According to GGA-PBEsol, tetragonal Hf2InRbO6 (P4/mmm) has an average electron effective mass of 0.44 mₑ. According to HSE, LaPtAs (I41md) has a B_0 of 115 GPa. At the HSE level, monoclinic Al5InAs5Sb (Cm) (uniaxial [010] strain of +1.6%) shows a calculated smallest direct gap of 1.759 eV, a strain energy of 1.970 meV per atom and a uniaxial tensile stress (negative in compression) of 1.605 GPa. According to DFT-LDA, cubic TaK2Cl6 (Fm-3m) (+0.5% equibiaxial strain in (110)) has a DOS within ~0.2 eV of E_F of 0.935 states/eV per atom. According to GGA-PBEsol, trigonal Zr2Al2BaO8 (P-3) has a static dielectric constant κ of 7.6. According to r²SCAN, orthorhombic Al3N2As (Cmc2_1) has a calculated smallest direct gap of 2.640 eV. According to r²SCAN+rVV10, NiSn4 (P3121) (on the lattice of IrSn4) has a calculated electronic band gap of 0.00 eV. According to WC, LaCoSn4 (Cmcm) (remark: doubtful: it includes the strain energy of another functional's geometry) has a ΔE_f of -0.37 eV/atom.